Computed values

Ir/Ir(111), single adatom at a B-type step with alternating Ir and Zn edge atoms by transition-state theory on r2SCAN+rVV10 (remark: this method missed its lab check on barriers; the adatom is metastable, as it's lower once it enters or rearranges the surface; the program warned about an electronic state; the added element's arrangement is assumed; the prefactor is assumed, and may be tenfold off) -> interlayer mass-transport rate per path, exchange mechanism, downward, at 25 °C 5.7e+07 s⁻¹, interlayer mass-transport rate per path, exchange mechanism, downward, at 100 °C 4.8e+08 s⁻¹, interlayer mass-transport rate per path, exchange mechanism, downward, at 250 °C 5.5e+09 s⁻¹, interlayer mass-transport rate per path, exchange mechanism, downward, at 400 °C 2.1e+10 s⁻¹
stepped Cu(100) surface with a single Ru adatom at a close-packed step by transition-state theory on RPBE with r2SCAN+rVV10's prefactor (remark: the same calculation in r2SCAN+rVV10 missed its lab check on barriers; the adatom is metastable, as it's lower once it enters or rearranges the surface; the prefactor is assumed, and may be tenfold off) -> interlayer mass-transport rate per path, exchange mechanism, downward, at 25 °C 5.5e+06 s⁻¹, interlayer mass-transport rate per path, exchange mechanism, downward, at 100 °C 8.1e+07 s⁻¹, interlayer mass-transport rate per path, exchange mechanism, downward, at 250 °C 1.8e+09 s⁻¹, interlayer mass-transport rate per path, exchange mechanism, downward, at 400 °C 9.8e+09 s⁻¹
a single Rh adatom at a close-packed step of Ta(110) by transition-state theory on r2SCAN+rVV10 with PBEsol's prefactor (remark: this method missed its lab check on barriers; the program warned about an electronic state; the slab's magnetism may be an artefact; the prefactor is assumed, and may be tenfold off) -> interlayer mass-transport rate per path, exchange mechanism, downward, at 25 °C 0.00072 s⁻¹, interlayer mass-transport rate per path, exchange mechanism, downward, at 100 °C 0.87 s⁻¹, interlayer mass-transport rate per path, exchange mechanism, downward, at 250 °C 2800 s⁻¹, interlayer mass-transport rate per path, exchange mechanism, downward, at 400 °C 250000 s⁻¹
isolated Rh adatom at an Ru-alloyed A-type step edge on Rh(111) (Ru in alternate edge sites) by transition-state theory on r2SCAN+rVV10 with PBEsol's prefactor (remark: this method missed its lab check on barriers; the slab's magnetism may be an artefact; the added element's arrangement is assumed; the prefactor is assumed, and may be tenfold off) -> interlayer mass-transport rate per path, exchange mechanism, downward, at 25 °C 7.6e+07 s⁻¹, interlayer mass-transport rate per path, exchange mechanism, downward, at 100 °C 6.2e+08 s⁻¹, interlayer mass-transport rate per path, exchange mechanism, downward, at 250 °C 6.8e+09 s⁻¹, interlayer mass-transport rate per path, exchange mechanism, downward, at 400 °C 2.6e+10 s⁻¹
a single Co adatom at a B step (with a triangular microfacet) of Pt(111) by transition-state theory on r2SCAN+rVV10 with PBEsol's prefactor (remark: this method missed its lab check on barriers; the slab's magnetism may be an artefact; the prefactor is assumed, and may be tenfold off) -> interlayer mass-transport rate per path, exchange mechanism, downward, at 25 °C 140000 s⁻¹, interlayer mass-transport rate per path, exchange mechanism, downward, at 100 °C 4.2e+06 s⁻¹, interlayer mass-transport rate per path, exchange mechanism, downward, at 250 °C 2e+08 s⁻¹, interlayer mass-transport rate per path, exchange mechanism, downward, at 400 °C 1.8e+09 s⁻¹
a single Al adatom at a B step (with a triangular microfacet) of Al(111) by transition-state theory on PBEsol with r2SCAN+rVV10's prefactor (remark: the same calculation in r2SCAN+rVV10 missed its lab check on barriers; the prefactor is assumed, and may be tenfold off; only a scale, as the barrier is under 3 kT) -> interlayer mass-transport rate per path, exchange mechanism, downward, at 25 °C 3.2e+12 s⁻¹, interlayer mass-transport rate per path, exchange mechanism, downward, at 100 °C 3.3e+12 s⁻¹, interlayer mass-transport rate per path, exchange mechanism, downward, at 250 °C 3.4e+12 s⁻¹, interlayer mass-transport rate per path, exchange mechanism, downward, at 400 °C 3.4e+12 s⁻¹
single Mo adatom at an Ru-substituted close-packed step of Mo(110), with every second edge atom replaced by Ru by transition-state theory on PBEsol with r2SCAN+rVV10's prefactor (remark: the same calculation in r2SCAN+rVV10 missed its lab check on barriers; the added element's arrangement is assumed; the prefactor is assumed, and may be tenfold off) -> interlayer mass-transport rate per path, exchange mechanism, downward, at 25 °C 14000 s⁻¹, interlayer mass-transport rate per path, exchange mechanism, downward, at 100 °C 620000 s⁻¹, interlayer mass-transport rate per path, exchange mechanism, downward, at 250 °C 4.7e+07 s⁻¹, interlayer mass-transport rate per path, exchange mechanism, downward, at 400 °C 5.1e+08 s⁻¹
a single Ru adatom at a B step (with a triangular microfacet) of fcc Co(111) by transition-state theory on r2SCAN+rVV10 with RPBE's prefactor (remark: this method missed its lab check on barriers; the prefactor is assumed, and may be tenfold off) -> interlayer mass-transport rate per path, exchange mechanism, downward, at 25 °C 4.9e+09 s⁻¹, interlayer mass-transport rate per path, exchange mechanism, downward, at 100 °C 1.6e+10 s⁻¹, interlayer mass-transport rate per path, exchange mechanism, downward, at 250 °C 6.5e+10 s⁻¹
a single Ru adatom at an A step (with a square microfacet), with Cu in every third site of its edge, of Ru(0001) by transition-state theory on PBEsol (remark: the same calculation in r2SCAN+rVV10 missed its lab check on barriers; the added element's arrangement is assumed; the prefactor is assumed, and may be tenfold off) -> interlayer mass-transport rate per path, exchange mechanism, downward, at 25 °C 7300 s⁻¹, interlayer mass-transport rate per path, exchange mechanism, downward, at 100 °C 400000 s⁻¹, interlayer mass-transport rate per path, exchange mechanism, downward, at 250 °C 3.9e+07 s⁻¹, interlayer mass-transport rate per path, exchange mechanism, downward, at 400 °C 4.9e+08 s⁻¹
stepped W(110) surface with a single Mo adatom at a close-packed step by transition-state theory on PBEsol with r2SCAN+rVV10's prefactor (remark: the same calculation in r2SCAN+rVV10 missed its lab check on barriers; the prefactor is assumed, and may be tenfold off) -> interlayer mass-transport rate per path, exchange mechanism, downward, at 25 °C 1.2e-09 s⁻¹, interlayer mass-transport rate per path, exchange mechanism, downward, at 100 °C 2.2e-05 s⁻¹, interlayer mass-transport rate per path, exchange mechanism, downward, at 250 °C 1.6 s⁻¹, interlayer mass-transport rate per path, exchange mechanism, downward, at 400 °C 780 s⁻¹
single Ag adatom at a B-type step on Ag(111) by transition-state theory on PBEsol with r2SCAN+rVV10's prefactor (remark: the same calculation in r2SCAN+rVV10 missed its lab check on barriers; the prefactor is assumed, and may be tenfold off) -> interlayer mass-transport rate per path, exchange mechanism, downward, at 25 °C 2e+08 s⁻¹, interlayer mass-transport rate per path, exchange mechanism, downward, at 100 °C 1.2e+09 s⁻¹, interlayer mass-transport rate per path, exchange mechanism, downward, at 250 °C 8.9e+09 s⁻¹, interlayer mass-transport rate per path, exchange mechanism, downward, at 400 °C 2.7e+10 s⁻¹